Crystal	Case	Theory	Remark	Result
SiMe3(NHSiMe3) adsorbed on amorphous Al2O3 with 7.2 OH per nm²	coverage 0.45 per nm², intact	ωB97M-V//r2SCAN+rVV10	not checked against measurements; one small patch, and a learned potential made the glass; the surface is metastable, as it has a lower form	E<sub>ads</sub> (negative for stable adsorption) -1.14 eV
TiCl<sub>4</sub> on clean AlN(10-10)	coverage 1.08 per nm², intact	HSE06-D3//r2SCAN+rVV10	not checked against measurements; partly dissociated, with a bond stretched by over 18%	E<sub>ads</sub> (negative for stable adsorption) -5.22 eV
SiMe3(OMe) adsorbed on bare NiSi(010), in the setting Pnma, whose b is the shortest axis	coverage 0.89 per nm², intact	rev-vdW-DF2	not checked against measurements; may include a relaxation of the slab itself; the thin slab distorts; the surface is metastable, as it has a lower form	E<sub>ads</sub> (negative for stable adsorption) -0.90 eV
CH3 adsorbed on Si-terminated HfSi(210) (axes b < c < a)	-	optB88-vdW//rev-vdW-DF2	the same calculation in rev-vdW-DF2 missed its lab check	adsorption energy (negative values indicate binding) -1.88 eV; formation energy referenced to gas-phase CH<sub>4</sub> and H<sub>2</sub> 0.53 eV